{"compound": "HfZrN2", "space_group": "P4/mmm", "method": "r2SCAN", "unit-cell edge length a [Å]": 3.217, "c-axis lattice parameter [Å]": 4.550}
{"compound": "FeTeS", "space_group": "Pmn2_1, no. 31", "method": "PBE", "unit-cell edge length a [Å]": 3.664, "lattice parameter b [Å]": 4.857, "c-axis lattice parameter [Å]": 5.858, "ρ [g/cm^3]": 6.865, "average nearest-neighbour interatomic distance [Å]": 2.367, "minimum atomic pair distance r_min [Å]": 2.305}
{"compound": "In2TeSe", "space_group": "P4/mmm", "system": "(110) surface, 12.2 Å film", "method": "PBE", "surface energy per unit area [J/m²]": 0.13}
{"compound": "AlSe (aluminum monoselenide)", "space_group": "C2/m, no. 12", "system": "nanosheet, 1-layer slab", "method": "rev-vdW-DF2", "ionization energy [eV]": 5.35}